{"formula": "trigonal Ge1 Si1", "sg": "P-3m1", "case": "(0001) biaxial strain, ε = -2.4%", "xc": "Tersoff (force field)", "wavenumber of the lowest-lying optical phonon at the Brillouin zone centre (negative if imaginary) [cm⁻¹]": 89.13}
{"formula": "rhombohedral C1 Hf3 O8", "sg": "R3m", "xc": "MACE-MPA-0 (machine-learned potential)", "wavenumber of the lowest-lying optical phonon at the Brillouin zone centre (negative if imaginary) [cm⁻¹]": -180.4}
{"formula": "orthorhombic Ni1 Pt1 Ru2", "sg": "Cmmm", "xc": "PET-OMat-S (machine-learned potential)", "wavenumber of the lowest-lying optical phonon at the Brillouin zone centre (negative if imaginary) [cm⁻¹]": 65.93}
{"formula": "tetragonal Ca1 O6 Sn2 Sr1", "sg": "P4/mmm", "case": "at p = 12 GPa", "xc": "rigid-ion Morse (force field)", "wavenumber of the lowest-lying optical phonon at the Brillouin zone centre (negative if imaginary) [cm⁻¹]": -189.9}